Crystal, Space group, System, Theory, b-axis lattice constant [Å], Lattice parameter c [Å], Density [g/cm^3], Mean nearest-neighbor separation [Å]
CdCoF5, Immm, no spin, HSE06, 6.401, 7.949, 4.691, 1.876